Crystal & Space group & System & Theory & Remark & Result \\
\hline
amorphous phase of In-Ga-Zn-O with 2:1:1 cation stoichiometry & - & O atom (neighbours Zn at 1.87 Å (which has 4 O), In at 2.16 Å (6 O), In at 2.25 Å (5 O), In at 2.26 Å (5 O); 2.75 Å from the defect) at an O vacancy (charge +2; the missing O was bonded to 3 In and 1 Zn; nearest metals In at 2.2 Å, In at 2.2 Å, In at 2.4 Å, Zn at 2.9 Å and In at 3.6 Å), 1 eV line broadening, absolute energy scale set by the measured peak of ZnO & r²SCAN with half a core hole & such values missed their lab check; a learned potential made the glass; includes a lasting rearrangement of the glass & O K-edge absorption onset at a cross section of 0.25 Mb 531.36 eV; normalized first moment of the O K-edge XAS spectrum over 528–548 eV 538.66 eV; O K-edge NEXAFS peak position (1st of 4) 533.8 eV; O K-edge XAS peak position (peak 2 of 4) 538.2 eV; oxygen K-edge NEXAFS peak position (3rd peak out of 4) 541.3 eV; oxygen K-edge absorption peak energy (4th of 4 peaks) 544.4 eV \\
Au2Be & I4/mmm & (001)-oriented single crystal, current direction [100], completely diffuse boundary scattering at the surfaces & r²SCAN + a Boltzmann size-effect model & not checked against measurements; its bulk resistivity comes from a calculation that missed its lab check & line resistivity at 295 K (5 nm CD, aspect ratio 1) 24.1 μΩ·cm; line resistivity at 295 K (10 nm CD, aspect ratio 1) 16.3 μΩ·cm; line resistivity at 295 K (20 nm CD, aspect ratio 1) 12.2 μΩ·cm \\